Simulation summary

When an O atom (in CO; bonded to C, and to 2 Mo of the surface) of the adsorbed product of the step CoCp(CO)2 → Co(C5H5)(CO)* + CO* on bare (110)-oriented molybdenum surface (adsorbed at a surface density of 0.89 × 10¹⁴ per cm²) is calculated with r²SCAN ΔSCF on r²SCAN+rVV10 geometries (remark: not checked against measurements; the product may have lower forms), the core-level O 1s binding-energy shift (relative to O bonded to C in gaseous CoCp(CO)2, after adding the adsorbate-free surface's work function) is -2.73 eV, the initial-state part of the O 1s shift (relative to O bonded to C in gaseous CoCp(CO)2, after adding the adsorbate-free surface's work function) is 0.57 eV and the final-state (screening) part of the O 1s shift (relative to O bonded to C in gaseous CoCp(CO)2, after adding the adsorbate-free surface's work function) is -3.30 eV. We ran HSE06 on interstitial N in 3C-SiC [F-43m] (3C polytype, charge 0, spin 1/2, about C2v symmetry, nucleus: C with 1 N at 1.38 Å and 2 Si at 1.79 Å, with the most spin) and found that its ¹³C hyperfine tensor eigenvalue with the smallest absolute value is 1.00 MHz, its principal ¹³C hyperfine coupling constant of intermediate magnitude is 3.30 MHz, its ¹³C hyperfine principal value A_zz (largest in magnitude) is 201 MHz and its part of the ¹³C hyperfine constant a_iso due to core-electron spin polarization is -77.0 MHz. When an O atom (bonded to 3 In and 1 Ga; 3.69 Å from the defect) at interstitial H (charge +1; as a hydroxyl; nearest metals Zn at 2.3 Å, Ga at 2.4 Å, In at 2.5 Å, In at 2.8 Å and Zn at 3.0 Å) in amorphous InGaZnO4 quenched at 3 K/ps is calculated with LAK on r²SCAN geometries (remark: such values missed their lab check; a learned potential made the glass; includes a lasting rearrangement of the glass; the sign means little, as η is near 1), the C_Q (e²qQ/h) of ¹⁷O is -2.56 MHz. We ran transition-state theory on optB88-vdW//r²SCAN+rVV10 (no better than guessing on published processes) on the initial uptake of dichlorobis(cyclopentadienyl)hafnium with no inhibitor on clean TiN(100) versus amorphous SiO2 with a surface OH density of 4.1 per nm² (precursor gas at 10 Pa) (remark: r2SCAN+rVV10 missed its lab check on sticking probabilities; first steps on ideal surfaces, not a film's selectivity; one patch of a glass that a learned potential made; the limits are for a further step that takes 1 s or no time; the reference surface relaxed to a lower form; the slab has a lower form; this approach missed its lab check on selectivity; uptake on SiO2 may be too low; uptake on TiN(100) may be too low) and found that its lower-bound estimate of the decadic logarithm of the uptake-rate ratio of TiN(100) to SiO2 at 150 °C is -3.2, its lower-bound estimate of the decadic logarithm of the uptake-rate ratio of TiN(100) to SiO2 at 250 °C is -1.3, its lower-bound estimate of the decadic logarithm of the uptake-rate ratio of TiN(100) to SiO2 at 350 °C is -0.7, its upper bound of the log10 uptake-rate ratio of TiN(100) to SiO2 at 150 °C is 1.1, its upper bound of the log10 uptake-rate ratio of TiN(100) to SiO2 at 250 °C is 2.2 and its upper bound of the log10 uptake-rate ratio of TiN(100) to SiO2 at 350 °C is 2.8. We ran HSE06-D3(BJ)//r²SCAN+rVV10 on the reaction N-SiH2I* + NH2 → N-SiHI* + NH3 (hydrogen abstraction by a radical; following N-H* + SiH2I2 → N-SiH2I* + HI; the grafted Si is bonded to one NH of the surface) on β-Si3N4(0001) functionalized with 6.0 NH2 and 6.0 NH per square nanometer (1.50 nm² supercell) and found that its E_LUMO of the reacted slab vs. vacuum (any gas-phase product removed) is -2.91 eV. When a C atom (in CH4InO; bonded to 3 H and In) of the adsorbed product of the step O-InMe2* + H2O → O-InMe(OH)* + CH4 (earlier: InMe3 binds at O-H and loses Me as CH4) on α-cristobalite SiO2 (101) with silanol number α_OH = 4.9 nm⁻² (single silanols) (adsorbed at a surface density of 0.61 × 10¹⁴ per cm²) is calculated with r²SCAN ΔSCF on r²SCAN+rVV10 geometries (remark: its lab check passed, but had no case like this; the product may have lower forms), the C 1s binding energy (referenced to the vacuum level of the adsorbate-free surface, calibrated to one measured line) is 290.17 eV. When the vacancy-P pair (V(N)–P(N)) in wurtzite gallium nitride (charge +1, atom: N with 4 Ga at 1.91 to 1.99 Å, 3.2 Å from the defect) is calculated with r²SCAN, the ground-state q_Bader(N) is -1.60 e and the defect-induced change in the Bader charge on nitrogen is 0.01 e. When a C atom (bonded to 1 O at 1.47 Å and 3 Si at 1.87 to 1.92 Å; 0.8 Å into the 4H-SiC from the interface at the C face (000-1) of 4H-SiC) in a stack of SiO2 on the polar faces of 4H-SiC (model 4) is calculated with HSE06 ΔSCF (remark: atoms' shifts narrowly missed their lab check; one small model of the interface), the C 1s core-electron binding energy shift (ΔCEBE), with the 4H-SiC interior average set to zero is 1.78 eV. We ran r²SCAN+rVV10 on the reaction Si-H* + BCl3 → Si-BCl2* + HCl (ligand exchange on a hydrogen-ended surface) on Si0.5Ge0.5(100)-(2×1):H surface (one H per dimer atom) (1.22 nm² surface cell) (remark: not checked against measurements; one random arrangement of the alloy) and found that its E_ads before reaction (negative = bound) is -0.28 eV, its E_rxn (separated products vs. separated reactants) is 0.56 eV, its product-complex energy relative to the separated reactants (products adsorbed, not yet desorbed) is 0.38 eV and its desorption energy E_des (gaseous product) is 0.19 eV. We ran HSE06 on Ni on a lattice site (Ni(Si)) in diamond cubic silicon (charge +1, spin 1/2, about C3v symmetry, nucleus: Si with 4 Si at 2.35 to 2.37 Å, 5.99 Å from the atom with the most spin, mean of 3 alike) (remark: sensitive to the k-mesh) and found that its N↑ − N↓ in the atom's Voronoi cell is 0.011 electrons, its site-projected net spin of s character (PAW sphere) is 0.001 electrons and its p contribution to the site's PAW-sphere spin magnetisation is 0.004 electrons. When the Ca–Cd pair (neutral atoms, isolated) (lowest-energy electronic solution found, interaction potential in units of the bare nucleus–nucleus Coulomb energy) is calculated with scalar-relativistic r²SCAN (remark: not checked against measurements), the Coulomb screening function at an internuclear distance of 1.2 Å is 0.00551, the Coulomb screening function at an internuclear distance of 1.3 Å is 0.00410, the Coulomb screening function at an internuclear distance of 1.4 Å is 0.00308, the Coulomb screening function at an internuclear distance of 1.5 Å is 0.00232, the Coulomb screening function at an internuclear distance of 1.6 Å is 0.00178 and the Coulomb screening function at an internuclear distance of 1.8 Å is 0.00108. When ruthenium (Ru) [P63/mmc] (constant hydrostatic P = −2 GPa, tension ∥ [0001], other σ_ij relaxed, σ and ε referenced to the state under P alone) is calculated with r²SCAN (remark: past the first instability in r2SCAN), the transverse strain along [2-1-10] at 7.5% tensile strain is -1.3 %, the transverse strain along [2-1-10] at 10% tensile strain is -1.7 %, the transverse strain along [2-1-10] at 12.5% tensile strain is -2.0 %, the transverse strain along [2-1-10] at 15% tensile strain is -2.4 %, the transverse strain along [2-1-10] at 17.5% tensile strain is -2.8 % and the transverse strain along [2-1-10] at 20% tensile strain is -3.2 %. We ran ωB97M-V//ωB97X-D3(BJ) on the gas-phase dissociative ionization e⁻ + Ga(CF3) → Ga⁺ + CF3 + 2 e⁻ (remark: not checked against measurements) and found that its minimum energy thermochemically required for the reaction at 0 K is 8.75 eV. When an O atom (bonded to 2 In and 2 Zn; 3.13 Å from the defect) at an O vacancy (charge 0; the missing O was bonded to 1 In, 1 Ga and 1 Zn; nearest metals Ga at 1.6 Å, Zn at 1.7 Å, In at 2.3 Å, In at 3.0 Å and Zn at 3.1 Å) in amorphous In-Ga-Zn oxide (In:Ga:Zn = 4:2:3) is calculated with r²SCAN (remark: such values missed their lab check; a learned potential made the glass), the C_Q (e²qQ/h) of ¹⁷O is -2.91 MHz and the asymmetry parameter η of the electric field gradient tensor is 0.54. We ran r²SCAN+rVV10 on rock salt-type Al0.83Sc0.17N:In (4.17% of cations) (cell and ions relaxed to zero stress, single Al38Sc8In2N48 SQS cell) and found that its cell volume per cation is 17.98 Å3. When wurtzite GaN doped with 25% Sc on the cation sites ((0001) film, +1% biaxial strain, one Ga36Sc12N48 SQS, single-domain) is calculated with LDA (remark: not checked against measurements), the 33 component of the piezoelectric stress tensor e is 1.89 C/m², the 31 component of the piezoelectric stress tensor e is -0.50 C/m², the 15 component of the piezoelectric stress tensor e is -0.24 C/m² and the clamped-film piezoelectric coefficient e31,f is -1.42 C/m².